Calculated properties

We ran SevenNet-l3i5 (machine-learned potential) on trigonal SrAlSi<sub>2</sub> (P-3m1, no. 164) and found that its volume per atom is 23 Å3/atom.
When tetragonal LiNaO (P4/nmm, no. 129) is calculated with DFT-LDA, the volume per atom is 12 Å3/atom.
When cubic BaPt<sub>4</sub>Cd (F-43m, no. 216) is calculated with PET-MAD-S 1.6 (machine-learned potential), the volume per atom is 20 Å3/atom.
We ran DFT-LDA on tetragonal La<sub>3</sub>ZnIn<sub>2</sub> (P4/mmm, no. 123) (+1.5% isotropic strain within the (001) plane) and found that its volume per atom is 27 Å3/atom.
When trigonal BaLaZn<sub>2</sub>In<sub>2</sub> (P-3m1, no. 164) is calculated with hybrid DFT (HSE06), the volume per atom is 29 Å3/atom.
When SnGe (P-3m1) (+1.6% biaxial strain in the (0001) plane) is calculated with SevenNet-0 (machine-learned potential), the volume per atom is 31 Å3/atom.
We ran r2SCAN+D3(BJ) on monoclinic Ba<sub>2</sub>Zn (C2/m, no. 12) and found that its volume per atom is 42 Å3/atom.
When MgHfPd2 (Fm-3m) (+1% biaxial strain in the (111) plane) is calculated with DFT (PBEsol), the volume per atom is 17 Å3/atom.